Computed values

Within DFT (LDA), an AbA BcB AbA BaB stacked WSe2 homostructure of 4 layers (sites lettered from the bottom, anions in capitals) (remark: not checked against measurements; the LDA lacks long-range dispersion) is found to have an interlayer binding energy per van der Waals gap of 12.79 meV/Å².
Within rev-vdW-DF2, a MoS2 monolayer on a polar CuBiP2S6 monolayer (2×2 on 1×1 cells, the polar layer strained to fit, the polar layer's dipole away from MoS2, which lies on its side without the Cu) (remark: not checked against measurements) is found to have an interlayer E_bind of 16.94 meV/Å², a van der Waals gap (distance between facing atomic planes) of 3.230 Å and a ΔV (vacuum above minus vacuum below) of -0.350 V.
a 5-layer stack of WS2 in AbA BaB CbC BcB CbC stacking (sites lettered from the bottom, anions in capitals) was studied in DFT (LDA) (remark: not checked against measurements; the LDA lacks long-range dispersion), where its interlayer binding energy per van der Waals gap equals 12.53 meV/Å².
a van der Waals heterostructure of monolayer InSe on polar monolayer Ga2Te3 (α-In2Se3 structure) (1×1 on 1×1 cells, the polar layer strained to fit, the polar layer's dipole towards InSe, which lies on its fourfold side) was studied in r2SCAN+rVV10 (remark: not checked against measurements; rough, as the gap is nearly or fully closed), where its interlayer E_bind equals 15.27 meV/Å², its van der Waals gap (distance between facing atomic planes) equals 3.320 Å, its ΔV (vacuum above minus vacuum below) equals 0.838 V and its areal density of electrons transferred from the polar layer to InSe equals 2.30 ×10¹² cm⁻².
Within DFT (LDA), a 5-layer MoSe2 slab with the stacking sequence AbA-CaC-AbA-CaC-AbA (sites lettered from the bottom, anions in capitals) (remark: not checked against measurements; the LDA lacks long-range dispersion) is found to have an interlayer binding energy per van der Waals gap of 12.84 meV/Å².
Within optB86b-vdW, a bilayer of MoSSe (S-Mo-Se from the bottom) sliding from AbA BcB to AbA CaC stacking (sites lettered from the bottom, anions in capitals) (remark: not checked against measurements; sensitive to the choice of valence shells) is found to have an interlayer binding energy (in AbA BcB stacking) of 25.51 meV/Å², a sliding barrier (out of AbA BcB stacking) of 19.97 meV per unit cell, a sliding barrier per area (out of AbA BcB stacking) of 2.216 meV/Å², an activation energy for sliding away from AbA CaC stacking of 12.40 meV per unit cell and a peak interlayer shear stress (out of AbA BcB stacking) of 572 MPa.
antiparallel bilayer SnSe2 sliding from AbC AcB to AbC BaC stacking (at +4% biaxial strain, sites lettered from the bottom, anions in capitals) was studied in optB86b-vdW (remark: not checked against measurements; sensitive to the choice of valence shells), where its interlayer E_bind equals 22.48 meV/Å², its sliding energy barrier equals 37.36 meV per unit cell, its sliding barrier per area ΔE/A equals 2.718 meV/Å² and its maximum lateral force per unit area during interlayer sliding equals 600 MPa.
a 7-layer stack of BN in Ab Bc Ca Ab Bc Ca Ab stacking (sites lettered from the bottom, anions in capitals) was studied in DFT (LDA) (remark: not checked against measurements; the LDA lacks long-range dispersion), where its interlayer binding energy per van der Waals gap equals 10.26 meV/Å².
Within optB86b-vdW, a stack of α-In2Se3 (fourfold side up), α-In2Se3 (fourfold side down) and α-In2Se3 (fourfold side down) (bottom to top) in AcBbA BcCaB CaAbC stacking (sites lettered from the bottom, anions in capitals) (remark: not checked against measurements; rough, as the gap is nearly or fully closed) is found to have an interlayer binding energy per van der Waals gap of 19.73 meV/Å², a ΔV (top vacuum − bottom vacuum) of -632.6 mV and an out-of-plane 2D polarisation (positive upwards) of -5.601 pC/m.
a 6-layer MoS2 slab with the stacking sequence AbA BcB CaC AbA BcB CaC (sites lettered from the bottom, anions in capitals) was studied in r2SCAN+rVV10 (remark: not checked against measurements), where its interlayer binding energy per van der Waals gap equals 22.18 meV/Å².
Within optB86b-vdW, a MoSe2 monolayer on a polar CuBiP2Se6 monolayer (2×2 on 1×1 cells, the polar layer strained to fit, the polar layer's dipole towards MoSe2, which lies on its side with the Cu) (remark: not checked against measurements) is found to have an interlayer E_bind of 21.18 meV/Å², a van der Waals gap (distance between facing atomic planes) of 3.300 Å and a ΔV (vacuum above minus vacuum below) of 0.305 V.
a 6-layer stack of InSe in AbbA BccB CaaC AbbA BccB CaaC stacking (sites lettered from the bottom, anions in capitals) was studied in r2SCAN+rVV10 (remark: not checked against measurements), where its interlayer binding energy per van der Waals gap equals 14.90 meV/Å², its ΔV (top vacuum − bottom vacuum) equals -1.5 mV and its out-of-plane 2D polarisation (positive upwards) equals -0.013 pC/m.
Within DFT (LDA), antiparallel bilayer ZrSe2 sliding from AbC AcB to AbC BaC stacking (at -4% biaxial strain, sites lettered from the bottom, anions in capitals) (remark: not checked against measurements; rough, as the gap is nearly or fully closed; the LDA lacks long-range dispersion) is found to have an interlayer E_bind of 14.54 meV/Å².
Within DFT (LDA), a bilayer of PtSSe (S-Pt-Se from the bottom) on H-MoTe2 sliding from AbA BaC to AbA CbA stacking (sites lettered from the bottom, anions in capitals, strained to a common lattice) (remark: not checked against measurements; the LDA lacks long-range dispersion) is found to have an interlayer binding energy (in AbA CbA stacking) of 15.16 meV/Å².
antiparallel bilayer PtS2 sliding from AbC AcB to AbC BaC stacking (at -2% biaxial strain, sites lettered from the bottom, anions in capitals) was studied in rev-vdW-DF2 (remark: not checked against measurements; sensitive to the choice of valence shells), where its interlayer E_bind equals 20.23 meV/Å², its sliding energy barrier equals 22.27 meV per unit cell, its sliding barrier per area ΔE/A equals 2.129 meV/Å² and its maximum lateral force per unit area during interlayer sliding equals 541 MPa.
a van der Waals heterostructure of monolayer BN on polar monolayer Ga2Se3 (α-In2Se3 structure) (√7×√7 on √3×√3 cells, rotated by 11°, the polar layer strained to fit, the polar layer's dipole away from BN, which lies on its sixfold side) was studied in rev-vdW-DF2 (remark: not checked against measurements), where its interlayer E_bind equals 15.26 meV/Å², its van der Waals gap (distance between facing atomic planes) equals 3.430 Å and its ΔV (vacuum above minus vacuum below) equals -0.874 V.
a HfSe2 monolayer on a polar CuInP2Se6 monolayer (√3×√3 on 1×1 cells, rotated by 30°, the polar layer strained to fit, the polar layer's dipole away from HfSe2, which lies on its side without the Cu) was studied in optB86b-vdW (remark: not checked against measurements), where its interlayer E_bind equals 21.72 meV/Å², its van der Waals gap (distance between facing atomic planes) equals 3.090 Å and its ΔV (vacuum above minus vacuum below) equals -0.363 V.
Within r2SCAN+rVV10, monolayer PtSe2 on a polar monolayer of α-In2Se3-type Ga2Se3 (1×1 on 1×1 cells, the polar layer strained to fit, the polar layer's dipole away from PtSe2, which lies on its sixfold side) (remark: not checked against measurements) is found to have an interlayer E_bind of 18.26 meV/Å², a van der Waals gap (distance between facing atomic planes) of 3.100 Å, a ΔV (vacuum above minus vacuum below) of -1.451 V and an areal density of electrons transferred from the polar layer to PtSe2 of 3.53 ×10¹² cm⁻².
Within rev-vdW-DF2, a stack of α-In2Se3-type In2S3 (fourfold side down), α-In2Se3-type In2S3 (fourfold side down) and α-In2Se3-type In2S3 (fourfold side up) (bottom to top) in AbBcA BaAcB AcBbA stacking (sites lettered from the bottom, anions in capitals) (remark: not checked against measurements; rough, as the gap is nearly or fully closed) is found to have an interlayer binding energy per van der Waals gap of 16.78 meV/Å², a ΔV (top vacuum − bottom vacuum) of -1017.4 mV and an out-of-plane 2D polarisation (positive upwards) of -9.008 pC/m.
a bilayer of α-In2Se3-type Ga2Se3 (fourfold side up) on α-In2Se3-type Ga2Se3 (fourfold side down) sliding from AbBcA BcAaB to AbBcA CaBbC stacking (sites lettered from the bottom, anions in capitals) was studied in rev-vdW-DF2 (remark: not checked against measurements; sensitive to the choice of valence shells), where its interlayer binding energy (in AbBcA BcAaB stacking) equals 18.13 meV/Å² and its peak interlayer shear stress (out of AbBcA BcAaB stacking) equals 426 MPa.
Within optB86b-vdW, an antiparallel bilayer of SnS2 sliding from AbC AcB to AbC BaC stacking (at +4% biaxial strain, sites lettered from the bottom, anions in capitals) (remark: not checked against measurements; sensitive to the choice of valence shells) is found to have an interlayer E_bind of 19.96 meV/Å², a sliding energy barrier of 25.68 meV per unit cell, a sliding barrier per area ΔE/A of 2.036 meV/Å² and a maximum lateral force per unit area during interlayer sliding of 467 MPa.
a 3-layer stack of GaSe in AbbA BccB CbbC stacking (sites lettered from the bottom, anions in capitals) was studied in r2SCAN+rVV10 (remark: not checked against measurements), where its interlayer binding energy per van der Waals gap equals 14.97 meV/Å², its ΔV (top vacuum − bottom vacuum) equals -18.6 mV and its out-of-plane 2D polarisation (positive upwards) equals -0.165 pC/m.
a 4-layer stack of H-MoTe2 in AbA CaC AbA BaB stacking (sites lettered from the bottom, anions in capitals) was studied in DFT (LDA) (remark: not checked against measurements; the LDA lacks long-range dispersion), where its interlayer binding energy per van der Waals gap equals 14.26 meV/Å².
Within rev-vdW-DF2, monolayer H-MoTe2 on a polar monolayer of CuInP2S6 (√3×√3 on 1×1 cells, rotated by 30°, the polar layer strained to fit, the polar layer's dipole away from H-MoTe2, which lies on its side without the Cu) (remark: not checked against measurements) is found to have an interlayer E_bind of 19.87 meV/Å², a van der Waals gap (distance between facing atomic planes) of 3.290 Å and a ΔV (vacuum above minus vacuum below) of -0.339 V.
an antiparallel two-layer stack whose upper PtSe2 layer glides over the lower ZrS2 layer from AbC AcB to AbC BaC stacking order (sites lettered from the bottom, anions in capitals, strained to a common lattice) was studied in optB86b-vdW (remark: not checked against measurements; sensitive to the choice of valence shells), where its interlayer binding energy (in AbC AcB stacking) equals 21.86 meV/Å², its sliding barrier (out of AbC AcB stacking) equals 22.75 meV per unit cell, its sliding barrier per area (out of AbC AcB stacking) equals 1.938 meV/Å², its sliding barrier (out of AbC BaC stacking) equals 6.73 meV per unit cell and its peak interlayer shear stress (out of AbC AcB stacking) equals 383 MPa.
Within DFT (LDA), a parallel bilayer of CdI2-type ZnCl2 on H-MoTe2 sliding from AbA BcA to AbA CaB stacking (sites lettered from the bottom, anions in capitals, strained to a common lattice) (remark: not checked against measurements; the LDA lacks long-range dispersion) is found to have an interlayer binding energy (in AbA BcA stacking) of 8.70 meV/Å².
a van der Waals heterostructure of monolayer BN on polar monolayer Al2Se3 (α-In2Se3 structure) (√7×√7 on √3×√3 cells, rotated by 11°, the polar layer strained to fit, the polar layer's dipole away from BN, which lies on its sixfold side) was studied in r2SCAN+rVV10 (remark: not checked against measurements), where its interlayer E_bind equals 14.36 meV/Å², its van der Waals gap (distance between facing atomic planes) equals 3.490 Å, its ΔV (vacuum above minus vacuum below) equals -1.769 V and its areal density of electrons transferred from the polar layer to BN equals -4.98 ×10¹² cm⁻².
Within DFT (LDA), an antiparallel bilayer of PtSe2 sliding from AbC AcB to AbC BaC stacking (at +2% biaxial strain, sites lettered from the bottom, anions in capitals) (remark: not checked against measurements; the LDA lacks long-range dispersion) is found to have an interlayer E_bind of 18.44 meV/Å².
Within rev-vdW-DF2, a van der Waals heterostructure of monolayer PtS2 on polar monolayer Ga2S3 (α-In2Se3 structure) (1×1 on 1×1 cells, the polar layer strained to fit, the polar layer's dipole away from PtS2, which lies on its sixfold side) (remark: not checked against measurements) is found to have an interlayer E_bind of 18.96 meV/Å², a van der Waals gap (distance between facing atomic planes) of 2.890 Å and a ΔV (vacuum above minus vacuum below) of -1.602 V.
Within optB86b-vdW, antiparallel bilayer HfS2 sliding from AbC AcB to AbC BaC stacking (at -4% biaxial strain, sites lettered from the bottom, anions in capitals) (remark: not checked against measurements; sensitive to the choice of valence shells) is found to have an interlayer E_bind of 22.66 meV/Å², a sliding energy barrier of 10.78 meV per unit cell, a sliding barrier per area ΔE/A of 1.035 meV/Å² and a maximum lateral force per unit area during interlayer sliding of 259 MPa.
Within optB86b-vdW, monolayer PtS2 supported on a monolayer of polar α-phase In2Se3 (2×2 on √3×√3 cells, rotated by 30°, the polar layer strained to fit, the polar layer's dipole away from PtS2, which lies on its sixfold side) (remark: not checked against measurements) is found to have an interlayer E_bind of 17.30 meV/Å², a van der Waals gap (distance between facing atomic planes) of 3.220 Å and a ΔV (vacuum above minus vacuum below) of -1.183 V.
Within rev-vdW-DF2, monolayer H-MoTe2 on a polar monolayer of α-In2Se3 (2×2 on √3×√3 cells, rotated by 30°, the polar layer strained to fit, the polar layer's dipole away from H-MoTe2, which lies on its sixfold side) (remark: not checked against measurements; rough, as the gap is nearly or fully closed) is found to have an interlayer E_bind of 17.03 meV/Å² and a van der Waals gap (distance between facing atomic planes) of 3.480 Å.